B2GP-PLYP-D3(BJ)//ωB97X-D3(BJ) run on the gas-phase dissociation VO(OEt)3 → VO(OEt)2 + OEt (remark: not checked against measurements; a structure keeps a stray imaginary mode) finished: bond dissociation energy at 0 K = 4.10 eV
CCSD(T)//ωB97X-D3(BJ) run on the gas-phase dissociation TiCp(NH2)2 → TiCp(NH2) + NH2 (remark: not checked against measurements) finished: bond dissociation energy at 0 K = 4.02 eV